Crystal & Symmetry & Functional & Result \\
\hline
Na2Ag3OsO6 & C2/m, #12 & r2SCAN meta-GGA & mean electron effective mass 1.00 m_e \\
RbAlP2Se7 & C2, #5 & r2SCAN+rVV10 & volume 27.8 Å³/atom \\
Na5H29I2O24 & P-1, #2 & HSE06 hybrid DFT & calculated least direct gap 3.89 eV; calculated band gap with spin-orbit coupling 3.89 eV; calculated least direct gap with spin-orbit coupling 3.89 eV \\
La2CdRhO6 & P21/c, #14 & r2SCAN shifted to the HSE06 gap & onset of direct absorption at 10 per μm 1.63 eV; efficiency of an ideal solar cell 0.5 μm thick by direct absorption 19.9 % \\
SrTi4(AsO4)6 & R-3, #148 & r2SCAN meta-GGA & nearest neighbours (As–O) 1.68 Å; nearest neighbours (Ti–O) 1.88 Å; nearest neighbours (Sr–O) 2.55 Å \\
Sc5Mg2NiPd2 & P4/mbm, #127 & r2SCAN meta-GGA & permittivity at 633 nm (ε1) -6.1; permittivity at 633 nm (ε2) 18 \\
Mn4AlSnC2 & P-6m2 & r2SCAN meta-GGA & log moment slope with log volume 1.04; hydrostatic bulk modulus 114 GPa \\
Fr2CuAmCl6 & Fm-3m, #225 & HSE06 hybrid DFT & calculated band gap 1.22 eV \\
Y2Ni4CuGe3 & P-4m2, #115 & r2SCAN meta-GGA & mean Bader charge (Y) 1.77 e; mean Bader charge (Ni) -0.49 e; mean Bader charge (Cu) -0.22 e; mean Bader charge (Ge) -0.45 e \\
HgFe2Br8 & C2/m, #12 & r2SCAN+U+rVV10 & Curie Weiss temperature -74 K \\
BaEr2CoO5 & Immm, #71 & r2SCAN+U & electron density of states mass 0.75 m_e; effective density of conduction states at 300 K 1.6e+19 per cm³; distance to the next conduction band of its spin 0.56 eV; hole mass 4.4 m_e; hole density of states mass 8.5 m_e; effective density of valence states at 300 K 6.2e+20 per cm³ \\
Rb2PaUTe4 & P2/m, #10 & r2SCAN+rVV10 & calculated band gap with spin-orbit coupling 0.00 eV \\
Ti2CrNiRh2Al2 & P-4m2, #115 & r2SCAN meta-GGA & elastic constant (C11) 309 GPa; elastic constant (C12) 73.6 GPa; elastic constant (C13) 143 GPa; elastic constant (C33) 224 GPa; elastic constant (C44) 119 GPa; elastic constant (C66) 47.5 GPa \\
SrPdAu & C2/m, #12 & r2SCAN meta-GGA & quadrupole coupling size (Pd) 59.9 MHz; highest NQR line (Pd) 17.3 MHz \\
Ti6MnTe2 & P-62m & r2SCAN meta-GGA & electrons per atom (filled shells, Ti 3d) 3.1; band centre from the Fermi level (filled shells, Ti 3d) -1.54 eV; electrons per atom (filled shells, Mn 3d) 5.8; band centre from the Fermi level (filled shells, Mn 3d) -2.31 eV; electrons per atom (filled shells, Te 5s) 1.6; band centre from the Fermi level (filled shells, Te 5s) -13.33 eV \\
K2BaMnV2O8 & P-3m1, #164 & r2SCAN+U & mean electron effective mass 3.80 m_e \\
AgSbS2 & P21/m & r2SCAN+rVV10 & hole mass (at 3° from [10−1]) 0.50 m_e; hole mass (along b) 0.99 m_e; hole mass (at 11° from [101]) 1.0 m_e \\
La4Co2Cu & Cmcm, #63 & r2SCAN meta-GGA & interband ε2 (3 eV) 12; interband ε2 (5 eV) 4.3 \\
Li4V(BO3)2 & Pnnm, #58 & HSE06 hybrid DFT & calculated band gap 4.08 eV \\
Pu5Ru3 & I4/mcm, #140 & r2SCAN meta-GGA & states at the Fermi level 1.59 per eV per atom \\
Sr3Cu & P63/mcm, #193 & r2SCAN+rVV10 & field gradient Vzz (Sr) 2.18 ×10²¹ V/m²; field gradient's asymmetry (Sr) 0.75; quadrupole coupling size (Sr) 16.1 MHz; highest NQR line (Sr) 2.56 MHz; field gradient Vzz (Cu) -1.10 ×10²¹ V/m²; field gradient's asymmetry (Cu) 0.00 \\
BiNiTe & P3m1, #156 & r2SCAN+rVV10 & permittivity at 633 nm (ε1) -0.90; permittivity at 633 nm (ε2) 25 \\
RhCu5Au6 & Immm, #71 & r2SCAN meta-GGA & colour CIELAB (L*) 85; colour CIELAB (a*) -1; colour CIELAB (b*) 9; colour CIELAB (C*) 9 \\
AlGeS & R-3m, #166 & r2SCAN+rVV10 & field gradient Vzz (Al) -2.72 ×10²¹ V/m²; field gradient's asymmetry (Al) 0.00; quadrupole coupling size (Al) 9.63 MHz; highest NQR line (Al) 2.89 MHz; field gradient Vzz (Ge) -1.93 ×10²¹ V/m²; field gradient's asymmetry (Ge) 0.00 \\
Ta4Rh5In & P4/mmm, #123 & r2SCAN meta-GGA & formation energy -0.51 eV/atom \\
Co3Ir & P63/mmc & r2SCAN meta-GGA & nearest neighbours (Co–Co) 2.51 Å; nearest neighbours (Co–Ir) 2.56 Å \\
SrIn & Fdd2, #43 & r2SCAN meta-GGA & mean Bader basin volume (Sr) 23.6 Å³; mean Bader basin volume (In) 45.3 Å³ \\
FePCl8 & Pbcm, #57 & r2SCAN+U+rVV10 & mean Bader charge (Fe) 1.61 e; mean Bader charge (P) 2.96 e; mean Bader charge (Cl) -0.57 e \\
CaRh & Cmcm & r2SCAN meta-GGA & volume 20.5 Å³/atom \\
Sr2PdAgIn4 & Amm2, #38 & r2SCAN meta-GGA & electrons per atom (filled shells, In 5p) 2.4; band centre from the Fermi level (filled shells, In 5p) -2.40 eV \\
C10H7Br2NO2 & P-1, #2 & r2SCAN+rVV10 & bulk over shear modulus 2.19; longitudinal sound speed 3.09 km/s; transverse sound speed 1.65 km/s; mean sound speed 1.84 km/s; Debye temperature 243 K; minimum lattice thermal conductivity 0.70 W/(m K) \\
Cs3Ca2InCl9 & P-3m1 & r2SCAN+rVV10 & electron density of states mass 5.7 m_e; effective density of conduction states at 300 K 3.4e+20 per cm³; distance to the next conduction band of its spin 2.74 eV; hole mass 8.7 m_e; hole density of states mass 6.2 m_e; effective density of valence states at 300 K 3.9e+20 per cm³ \\